Computed values

| formula | case | theory | remark | static dielectric constant perpendicular to c at fixed strain | static dielectric constant along c at fixed strain |
|---|---|---|---|---|---|
| wurtzite GaN with Y on 41.7% of the cation sites | stress-free, one quasi-random Ga28Y20N48 cell | DFT-LDA | not checked against measurements | 12.36 | 15.60 |
| wz-Zn0.67Mg0.33O with Ce and compensating vacancies on 2.08% and 2.08% of the cation lattice sites, respectively | σ = 0, single SQS configuration, Zn30Mg16CeO48 | r2SCAN meta-GGA | not checked against measurements | 8.55 | 9.09 |
| (Zn, Sn)-codoped w-GaN with Zn on 4.17% and Sn on 4.17% of cation sites | σ = 0, single SQS configuration, Ga44Zn2Sn2N48 | DFT (PBEsol) | not checked against measurements | 10.44 | 11.59 |
| wurtzite GaN with Lu on 4.17% of the cation sites | stress-free, one quasi-random Ga46Lu2N48 cell | DFT (PBEsol) | not checked against measurements | 10.26 | 11.41 |
| boron-doped wurtzite AlN (16.7% of cation sites) | (0001) film, εxx = εyy = -2%, single SQS cell (Al40B8N48) | DFT (PBEsol) | not checked against measurements | 8.50 | 10.61 |
| lutetium-doped wurtzite Al0.75Sc0.25N (4.17% of cation sites) | σ = 0, single SQS configuration, Al34Sc12Lu2N48 | DFT-LDA | - | 9.61 | 12.96 |
| aluminum-doped wurtzite Ga0.75Sc0.25N (8.33% of cation sites) | σ = 0, single SQS configuration, Ga32Sc12Al4N48 | r2SCAN+rVV10 | not checked against measurements | 10.23 | 12.44 |
| wurtzite GaN with Sc on 41.7% of the cation sites | (0001) film at +1% biaxial strain, one quasi-random Ga28Sc20N48 cell | DFT-LDA | not checked against measurements | 11.39 | 15.33 |
| (Ga, Gd)-codoped w-AlN with Ga on 16.7% and Gd on 16.7% of cation sites | σ = 0, single SQS configuration, Al32Ga8Gd8N48 | r2SCAN+rVV10 | - | 9.78 | 11.58 |
| gallium-doped wurtzite AlN (8.33% of cation sites) | σ = 0, single SQS configuration, Al44Ga4N48 | r2SCAN+rVV10 | - | 7.89 | 9.23 |
| lutetium-doped wurtzite GaN (8.33% of cation sites) | σ = 0, single SQS configuration, Ga44Lu4N48 | DFT-LDA | not checked against measurements | 10.01 | 11.28 |
| wurtzite AlN with Zn on 8.33% of the cation sites and Ta on 4.17% of the cation sites | stress-free, one quasi-random Al42Zn4Ta2N48 cell | DFT-LDA | - | 8.69 | 10.40 |
| (Li, Hf)-codoped w-GaN with Li on 12.5% and Hf on 25% of cation sites | σ = 0, single SQS configuration, Ga30Hf12Li6N48 | HSE06 hybrid DFT | not checked against measurements | 10.35 | 16.82 |
| (Ca, Si)-codoped w-AlN with Ca on 8.33% and Si on 8.33% of cation sites | (0001) film, εxx = εyy = -3%, single SQS cell (Al40Ca4Si4N48) | r2SCAN meta-GGA | not checked against measurements | 7.98 | 9.59 |
| wz-Al0.75Sc0.25N with Zr and compensating vacancies on 18.8% and 6.25% of the cation lattice sites, respectively | σ = 0, single SQS configuration, Al24Sc12Zr9N48 | r2SCAN meta-GGA | - | 11.00 | 27.17 |
| lanthanum-doped wurtzite Al0.83Sc0.17N (8.33% of cation sites) | σ = 0, single SQS configuration, Al36Sc8La4N48 | HSE06 hybrid DFT | - | 10.05 | 13.17 |
| beryllium-doped wurtzite ZnO (4.17% of cation sites) | σ = 0, single SQS configuration, Zn46Be2O48 | HSE06 hybrid DFT | not checked against measurements | 8.17 | 9.05 |
| wurtzite AlN with 2.08% Mg on the cation sublattice and 2.08% O on the anion sublattice | σ = 0, single SQS configuration, Al47MgN47O | HSE06 hybrid DFT | - | 7.70 | 9.18 |
| wurtzite AlN with Sc on 29.2% of the cation sites | stress-free, one quasi-random Al34Sc14N48 cell | DFT (PBEsol) | - | 9.79 | 13.17 |
| magnesium-doped wurtzite ZnO (50% of cation sites) | (0001) film, εxx = εyy = +3%, single SQS cell (Zn24Mg24O48) | DFT (PBEsol) | not checked against measurements | 7.64 | 10.17 |
| (Ca, Si)-codoped w-AlN with Ca on 16.7% and Si on 16.7% of cation sites | (0001) film, εxx = εyy = -3%, single SQS cell (Al32Ca8Si8N48) | r2SCAN+rVV10 | not checked against measurements | 8.65 | 10.85 |
| lanthanum-doped wurtzite GaN (8.33% of cation sites) | (0001) film, εxx = εyy = +1%, single SQS cell (Ga44La4N48) | r2SCAN meta-GGA | not checked against measurements | 11.54 | 12.67 |
| wurtzite GaN with Li on 8.33% of the cation sites and P on 8.33% of the cation sites | stress-free, one quasi-random Ga40Li4P4N48 cell | HSE06 hybrid DFT | not checked against measurements | 10.57 | 12.57 |
| (Li, In)-codoped w-ZnO with Li on 16.7% and In on 16.7% of cation sites | σ = 0, single SQS configuration, Zn32Li8In8O48 | r2SCAN meta-GGA | not checked against measurements | 9.87 | 13.03 |